DFT results

GGA-PBEsol predicts that nickel at the Σ5 [001](210) symmetrical tilt grain boundary in fcc rhodium (solute coverage 1.24 atoms/nm²) (remark: the same calculation in r2SCAN missed its lab check) has a segregation energy from its most stable site in bulk Rh (negative if bound) (most stable site) of -0.25 eV.